UO2(H3PO2)(H2PO2)2 [P212121]
functional: r²SCAN
shear modulus: 10.9 GPa
Young's modulus: 26.7 GPa
Poisson ratio: 0.23
density: 3.42 g/cm³
hydrostatic bulk modulus: 16.0 GPa
universal anisotropy index: 0.39